DFT results

amorphous InGaZnO₄ (a-InGaZnO₄), Ga atom (bonded to 4 O; 3.85 Å from the defect) at an O vacancy holding one H (charge +1; as H on metal; the missing O was bonded to 3 In and 1 Zn; nearest metals In at 2.1 Å, In at 2.3 Å, In at 2.4 Å, Zn at 2.4 Å and Zn at 3.0 Å) / LAK on r2SCAN geometries (remark: such values missed their lab check; a learned potential made the glass) / quadrupole coupling C_Q of ⁷¹Ga -12.1 MHz
dehydrated a-SiO₂ with 1.4 free OH groups per nm² and strained, exposed Si atoms, band of the Si-O stretch of OH bonded to Si (mixed with the motion of the slab's own bonds; one mode per cell) at the reacting site before the step O-H* + HfCl4 → O-HfCl3* + HCl, cell area 1.5 nm² / GGA-PBEsol (remark: not checked against measurements; one small patch, and a learned potential made the glass) / infrared intensity (per cell, field normal to the surface) 20 km/mol